Computed values

r2SCAN+rVV10//rev-vdW-DF2 predicts that CH3OH* → CH2OH* + H* on Mo(110) (remark: the same calculation in rev-vdW-DF2 missed its lab check) has an activation barrier relative to the adsorbed reactant of 0.72 eV and a transition-state energy referenced to the vapour-phase reactant of -0.25 eV.
r2SCAN+rVV10//rev-vdW-DF2 predicts that the reaction dmbd* → CH3C(CH)C(CH2)CH3* + H* on Ru(0001) (dmbd: 2,3-dimethylbutadiene) (remark: the same calculation in rev-vdW-DF2 missed its lab check) has an activation barrier relative to the adsorbed reactant of 0.22 eV and a transition-state energy referenced to the vapour-phase reactant of -2.73 eV.